DFT results

We ran r²SCAN+rVV10 on tricarbonyl(trimethylenemethane)ruthenium adsorbed on a full inhibitor layer of aniline (bound by aniline → C6H6N* + ½ H2; 2.6 per nm²), less one molecule per cell, on clean (110) facet of Mo (supercell area of 1.54 nm²) (remark: not checked against measurements; the adsorbed molecule has taken so much charge that it has all but reacted) and found that its adsorption energy of the intact molecule, negative when bound is -5.31 eV.

We ran optB88-vdW//r²SCAN+rVV10 on the reaction O-H* + Ru(tmm)(CO)3 → O-Ru(CO)3(tmm·H)* (Ru(tmm)(CO)3 = tricarbonyl(trimethylenemethane)ruthenium) at a full inhibitor layer of CF3COOH (bound by CF3COOH + OH* → C2O2F3* + H2O; 3.4 per nm²) on a-SiO2 (4.1 OH/nm²) (supercell area of 1.45 nm²) (remark: not checked against measurements; a higher saddle may lie on the way; from a constrained structure, not a true saddle; one patch of a glass that a learned potential made; the slab has a lower form) and found that its ΔETS (vs. separated reactants) is 1.05 eV, its Ea from the adsorbed state is 1.82 eV and its transition-state energy difference between the inhibited and uninhibited surfaces (inhibited − uninhibited, each at its best site) is 1.15 eV.

When orthorhombic antipolar HfO2 (space group No. 61, Pbca) containing scandium on 6.25% of its cation sites and charge-balancing oxygen vacancies on 1.56% of its O sites (cell and ions relaxed to zero stress, single Hf30Sc2O63 SQS cell) is calculated with DFT (PBEsol) (remark: not checked against measurements), the pseudocubic lattice parameter, shortest axis is 4.992 Å, the intermediate pseudocubic lattice parameter is 5.057 Å and the longest cell edge in the pseudocubic setting is 5.212 Å.

We ran RPBE//rev-vdW-DF2 on CCCC adsorbed on Si-terminated t-MoSi2(112) (remark: the same calculation in rev-vdW-DF2 missed its lab check) and found that its formation energy referenced to gas-phase CH4 and H2 is 8.36 eV.

When the attack of H3PO4(aq) that breaks the Si–N bond of Si(NH2)2F-N(SiH3)2 (a cluster representing silicon nitride) (with 3 extra explicit water molecules and 1 M etchant, via an associative route) is calculated with r²SCAN-D4/SMD//B3LYP-D4 (remark: this method missed its lab check; the change with temperature is unreliable; probably overstates the barrier, as another protonated group would leave first; ωB97M-V's Si-N barriers are far below those from measured etch rates), the common logarithm of the transition-state theory (TST) rate per bond per second in 1 molar etchant at 80 °C is 7.7 and the common logarithm of the transition-state theory (TST) rate per bond per second in 1 molar etchant at 160 °C is 6.9.

We ran B3LYP-D4/C-PCM with no outer waters on [Fe(CH3N5)(OH)2(H2O)3]+ in water (distorted octahedral, sextet, ligand bound by 1 ring N, protonated at ring N; ligand, in any protonation state: 5-aminotetrazolate) and found that its d(Fe–N_ring) is 2.146 Å, its minimum Fe–OH bond distance is 1.873 Å, its length of the longest iron–hydroxide bond is 1.886 Å, its distance from Fe to the nearest coordinated water oxygen is 2.162 Å and its longest Fe–water bond distance is 2.234 Å.

When an O atom (bonded to 1 In, 1 Ga and 2 Zn; 2.63 Å from the defect) at an O vacancy (charge 0; the missing O was bonded to 1 Ga and 3 Zn; nearest metals Zn at 1.5 Å, Ga at 1.5 Å, Zn at 2.0 Å, Zn at 2.3 Å and Zn at 3.4 Å) in amorphous In-Ga-Zn-O (In:Ga:Zn = 1:3:6) is calculated with r2SCAN meta-GGA (remark: such values missed their lab check; a learned potential made the glass), the C_Q(¹⁷O) is -2.94 MHz and the EFG tensor asymmetry is 0.60.

We ran transition-state theory on optB88-vdW//r²SCAN+rVV10 on the reaction APTES → C9H22NO3Si* + H* (by C-H scission; APTES = (3-aminopropyl)triethoxysilane) on clean (0001) facet of Ru (at a gas pressure of 10 Pa, in a 1.01 nm² simulation cell) (remark: r2SCAN+rVV10 missed its lab check on sticking probabilities; crowded by its periodic images; with estimated vibrations) and found that its lg(r_net / s⁻¹) per site, competing pathways excluded, T = 150 °C is 4.2, its lg(r_net / s⁻¹) per site, competing pathways excluded, T = 250 °C is 4.2, its lg(r_net / s⁻¹) per site, competing pathways excluded, T = 350 °C is 4.2 and its lg(r_net / s⁻¹) per site, competing pathways excluded, T = 450 °C is 4.1.

When the decomposition of the NO adsorbate to N and O adatoms on mixed Co/Si-terminated CoSi2(110) is calculated with harmonic transition-state theory on r²SCAN+rVV10//rev-vdW-DF2 (remark: the same calculation in rev-vdW-DF2 missed its lab check on barriers), the log10 of the forward rate constant in s⁻¹ at 200 °C is 10.0, the log10 of the forward rate constant in s⁻¹ at 300 °C is 10.3, the log10 of the forward rate constant in s⁻¹ at 400 °C is 10.6 and the 300 °C reverse rate constant per site at unit coverages, log10(k/s⁻¹) is -17.2.

When the gas-phase reaction Al(OiPr)3 + H2S → Al(OiPr)2(SH) + iPrOH is calculated with ωB97M-V//PBE0-D3(BJ) (remark: not checked against measurements), the ΔrH(298 K) is 27.8 kJ mol⁻¹, the ΔG (298 K, 1 bar) is 15 kJ mol⁻¹, the ΔG (500 K, 1 bar) is 4 kJ mol⁻¹ and the ΔG (700 K, 1 bar) is -8 kJ mol⁻¹.

When β-Si3N4(0001) with surface densities of 6.0 nm⁻² OH and 6.0 nm⁻² NH, following replacement of 6.0 nm⁻² OH with Cl (cell area 1.50 nm²) is calculated with r²SCAN+rVV10 (remark: from a provisional projection; the starting surface has a lower form), the initial-state average ICOHP of the back bonds to N left unbroken, for surface Si that gains 1 added Cl neighbors is -8.18 eV and the average Si-N back-bond ICOHP after surface modification (unbroken bonds, surface Si with 1 added Cl) is -8.18 eV.

We ran r²SCAN+rVV10 on rev-vdW-DF2 geometries on an ordered monolayer of the amine C8H19N (R-NH2 → RNH2*, R = octyl) on bare TiN(100) (3.74 molecules per nm², 1 per cell) (remark: this kind of calculation missed its lab check; such changes were mostly too negative) and found that its Φ_coated − Φ_uncoated is -1.59 eV.

When cyclo[C(CH2CH3)(SiCl3)CHCHCHCH] on Si-terminated IrSi(011) (axes b < a < c) is calculated with detailed balance with unit sticking on rev-vdW-DF2 (remark: this method missed its lab check on binding energies), the log₁₀ of the desorption rate coefficient in s⁻¹ at 200 °C is 0.6, the log₁₀ of the desorption rate coefficient in s⁻¹ at 300 °C is 4.0 and the log₁₀ of the desorption rate coefficient in s⁻¹ at 400 °C is 6.3.

We ran r²SCAN + T-matrix and Boltzmann transport on I_{Si} in diamond cubic Si in Fd-3m (1×10²⁰ cm⁻³ of defects in the +1 charge state, neglecting phonon-carrier scattering) (remark: this method missed its lab check on dopants that give free carriers; rough, as its electronic state depends on the k-points) and found that its lattice contribution to the thermal conductivity at 200 K is 74.3 W/mK, its lattice contribution to the thermal conductivity at 400 K is 46.0 W/mK and its lattice contribution to the thermal conductivity at 600 K is 34.3 W/mK.

We ran r2SCAN meta-GGA on an O atom (bonded to 2 Ga and 1 Zn; 3.87 Å from the defect) at an O vacancy (charge +2; the missing O was bonded to 1 In, 1 Ga and 2 Zn; nearest metals Ga at 2.2 Å, In at 2.4 Å, Zn at 2.7 Å, Zn at 2.9 Å and Ga at 3.3 Å) in non-crystalline InGaZnO4 formed by cooling at 270 kelvin per picosecond (remark: not checked against measurements; a learned potential made the glass; without the cell's charged background, about 0.2 eV higher per unit of positive charge; with the core hole its sign may differ) and found that its initial-state chemical shift of the O 1s binding energy from its mean in the defect-free film is 0.39 eV and its initial-state chemical shift of the O 1s XPS binding energy from the same atom's defect-free value is 0.73 eV.

We ran transition-state theory on r²SCAN+rVV10 on the reaction O-H* + Hf(NO3)4 → O-Hf(NO3)3* + HNO3 on amorphous HfO2 with 6.7 OH per nm² (1.19 nm² cell, gas at 10 Pa) (remark: this method missed its lab check on sticking probabilities; a lower, reacted state exists; one patch of a glass that a learned potential made) and found that its lg(r_net / s⁻¹) per site, competing pathways excluded, T = 150 °C is 1.3, its lg(r_net / s⁻¹) per site, competing pathways excluded, T = 250 °C is 3.4, its lg(r_net / s⁻¹) per site, competing pathways excluded, T = 350 °C is 4.0 and its lg(r_net / s⁻¹) per site, competing pathways excluded, T = 450 °C is 4.0.